When neutral Va_Hf in cubic Laves phase HfW2 (24-atom host supercell) is calculated with DFT (PBE), the density of states within about 0.4 eV of the Fermi level is 0.717 states/eV per atom.
When a (001)-oriented Au4Ag surface [Immm] (14.7 Å thick film) is calculated with r2SCAN+D3(BJ), the work function is 4.94 eV.